Computed values

Formula, Method, Remark, Result
"fcc Au(111)/orthorhombic LaYO3(110), lattice match 3", r2SCAN+rVV10 with HSE06 band edges, this method failed a lab check: a barrier's change between two metals on one substrate, electron Schottky barrier 3.81 eV; hole Schottky barrier 2.54 eV
hexagonal NbAu2(11-20)/trigonal SrMg2As2(10-11), r2SCAN+rVV10, -, closest atomic contact across the interface 2.58 angstrom; potential step due to the interface dipole 2.34 eV